Calculated properties

## C2HfTi (Pmmn), lattice fixed to that of HfZrC2
DFT (LDA) results
near-Fermi-level density of states (DOS, window half-width ≈ 0.2 eV): 0.164 states/eV per atom

## thallium hexafluoroantimonate (R-3m), under +4.5% shear between [1-100] and [11-20]
hybrid DFT (HSE06) results
calculated energy gap: 5.52 eV